## monoclinic RuSF2 (P2_1, #4)
r2SCAN+rVV10 results
E_f: -1.5 eV/atom

## orthorhombic TiZnN2 (Pmc2_1, #26)
DFT (r2SCAN) results
modulus of rigidity: 61 GPa
Young modulus: 164 GPa

## Ba2NiPdO5 (C2/m)
r2SCAN+U results
volume per atom: 15 Å3/atom

## cubic PdLiH3 (Pm-3m, #221)
DFT (r2SCAN) results
bulk modulus B_0: 93 GPa

## cubic RhCo2Mn (F-43m, #216)
DFT (r2SCAN) results
E_f: -0.1 eV/atom

## monoclinic Au5NiCaAs3 (Pm, #6), spin-restricted
DFT (r2SCAN) results
E_f: -0.3 eV/atom

## monoclinic MgSmBa2N3 (Cm, #8)
DFT (r2SCAN) results
E_f: -0.9 eV/atom

## cubic MoPbO3 (Fd-3m, #227)
r2SCAN+U results
volume per atom: 14 Å3/atom

## rhombohedral ZrGe2N4 (R-3m, #166)
DFT (r2SCAN) results
E_f: -0.6 eV/atom

## rhombohedral PbGeTe2 (R3m, #160), spin-restricted
r2SCAN+rVV10 results
E_f: -0.2 eV/atom

## Sc4As3 (Pnma)
r2SCAN+rVV10 results
E_f: -1.3 eV/atom

## trigonal La3O4 (P-31m, #162)
DFT (r2SCAN) results
density: 6.29 g/cc
E_hull (compound itself excluded from the hull): 32 meV per atom
cohesive energy E_c: 6.78 eV/atom

## rhombohedral WPtCl6 (R-3, #148)
r2SCAN+rVV10 results
calculated bandgap energy: 0.7 eV

## monoclinic TaRuAgO5 (P2_1/c, #14)
DFT (r2SCAN) results
calculated bandgap energy: 0.0 eV

## orthorhombic MoRuAu2O6 (Cmmm, #65)
DFT (r2SCAN) results
density: 9.49 g/cc
E_hull (compound itself excluded from the hull): 244 meV per atom
cohesive energy E_c: 4.55 eV/atom
total DOS at the Fermi energy: 0.14 per eV per atom

## monoclinic NbSe3 (P2_1/m, #11)
r2SCAN+rVV10 results
E_f: -0.8 eV/atom